Calculated properties

## amorphous Ge7Te54S39
r2SCAN+rVV10 results
remark: a learned potential made the glass
harmonic heat capacity (100 K): 0.201 J/(g K)
harmonic heat capacity (150 K): 0.235 J/(g K)
harmonic heat capacity (200 K): 0.254 J/(g K)
harmonic heat capacity (250 K): 0.264 J/(g K)
harmonic heat capacity (300 K): 0.271 J/(g K)
harmonic heat capacity (400 K): 0.278 J/(g K)

## amorphous Zn52In33Si15 oxide
r2SCAN+rVV10 results
remark: a learned potential made the glass
harmonic heat capacity (500 K): 0.529 J/(g K)
harmonic heat capacity (600 K): 0.547 J/(g K)

## glassy Al16.6Si16.6Ca8.3O42N16.4
r2SCAN+rVV10 results
remark: a learned potential made the glass
harmonic heat capacity (100 K): 0.245 J/(g K)
harmonic heat capacity (150 K): 0.403 J/(g K)
harmonic heat capacity (200 K): 0.537 J/(g K)
harmonic heat capacity (250 K): 0.648 J/(g K)
harmonic heat capacity (300 K): 0.738 J/(g K)
harmonic heat capacity (400 K): 0.867 J/(g K)

## glassy Si25.7Al11O53.8N9.5
r2SCAN+rVV10 results
remark: a learned potential made the glass
harmonic heat capacity (500 K): 0.980 J/(g K)
harmonic heat capacity (600 K): 1.04 J/(g K)

## glassy SiC2.03 (ρ = 2.208 g/cm³)
r2SCAN+rVV10 results
remark: a learned potential made the glass
harmonic heat capacity (500 K): 1.08 J/(g K)
harmonic heat capacity (600 K): 1.16 J/(g K)

## amorphous C43H29N15Si13 at 1.940 g/cm³
r2SCAN+rVV10 results
remark: a learned potential made the glass
harmonic heat capacity (100 K): 0.240 J/(g K)
harmonic heat capacity (150 K): 0.413 J/(g K)
harmonic heat capacity (200 K): 0.582 J/(g K)
harmonic heat capacity (250 K): 0.743 J/(g K)
harmonic heat capacity (300 K): 0.892 J/(g K)
harmonic heat capacity (400 K): 1.15 J/(g K)

## glassy In25Ga9Hf5.1O61
r2SCAN+rVV10 results
remark: a learned potential made the glass
harmonic heat capacity (100 K): 0.162 J/(g K)
harmonic heat capacity (150 K): 0.235 J/(g K)
harmonic heat capacity (200 K): 0.292 J/(g K)
harmonic heat capacity (250 K): 0.333 J/(g K)
harmonic heat capacity (300 K): 0.362 J/(g K)
harmonic heat capacity (400 K): 0.400 J/(g K)

## glassy IGO (In:Ga = 71:29)
r2SCAN+rVV10 results
remark: a learned potential made the glass
harmonic heat capacity (500 K): 0.449 J/(g K)
harmonic heat capacity (600 K): 0.462 J/(g K)

## glassy germanium-antimony-selenium (7 at.% Ge, 35 at.% Sb and 58 at.% Se)
r2SCAN+rVV10 results
remark: a learned potential made the glass
harmonic heat capacity (100 K): 0.201 J/(g K)
harmonic heat capacity (150 K): 0.232 J/(g K)
harmonic heat capacity (200 K): 0.246 J/(g K)
harmonic heat capacity (250 K): 0.253 J/(g K)
harmonic heat capacity (300 K): 0.257 J/(g K)
harmonic heat capacity (400 K): 0.261 J/(g K)

## glassy Al16.1Si12.7Y8.6O62.5
r2SCAN+rVV10 results
remark: a learned potential made the glass
harmonic heat capacity (100 K): 0.226 J/(g K)
harmonic heat capacity (150 K): 0.361 J/(g K)
harmonic heat capacity (200 K): 0.474 J/(g K)
harmonic heat capacity (250 K): 0.566 J/(g K)
harmonic heat capacity (300 K): 0.639 J/(g K)
harmonic heat capacity (400 K): 0.743 J/(g K)

## glassy SiB0.857C (ρ = 2.308 g/cm³)
r2SCAN+rVV10 results
remark: a learned potential made the glass
harmonic heat capacity (500 K): 1.15 J/(g K)
harmonic heat capacity (600 K): 1.22 J/(g K)

## glassy germanium-phosphorus-tellurium-sulfur (5 at.% Ge, 15 at.% P, 47 at.% Te and 33 at.% S)
r2SCAN+rVV10 results
remark: a learned potential made the glass; the alloy has partly unmixed
harmonic heat capacity (500 K): 0.306 J/(g K)
harmonic heat capacity (600 K): 0.309 J/(g K)

## glassy Sr-doped ZrO2 (5 cation % Sr)
r2SCAN+rVV10 results
remark: a learned potential made the glass
harmonic heat capacity (100 K): 0.176 J/(g K)
harmonic heat capacity (150 K): 0.279 J/(g K)
harmonic heat capacity (200 K): 0.359 J/(g K)
harmonic heat capacity (250 K): 0.417 J/(g K)
harmonic heat capacity (300 K): 0.459 J/(g K)
harmonic heat capacity (400 K): 0.511 J/(g K)

## amorphous Cu64La23Al13
r2SCAN results
remark: a learned potential made the glass
harmonic heat capacity (100 K): 0.235 J/(g K)
harmonic heat capacity (150 K): 0.278 J/(g K)
harmonic heat capacity (200 K): 0.297 J/(g K)
harmonic heat capacity (250 K): 0.307 J/(g K)
harmonic heat capacity (300 K): 0.313 J/(g K)
harmonic heat capacity (400 K): 0.319 J/(g K)

## an amorphous solid of 50.0% Na2O, 50.0% B2O3 by moles
r2SCAN+rVV10 results
remark: a learned potential made the glass
harmonic heat capacity (500 K): 1.21 J/(g K)
harmonic heat capacity (600 K): 1.28 J/(g K)

## glassy arsenic-tellurium (45 at.% As and 55 at.% Te)
r2SCAN+rVV10 results
remark: a learned potential made the glass
harmonic heat capacity (500 K): 0.237 J/(g K)
harmonic heat capacity (600 K): 0.238 J/(g K)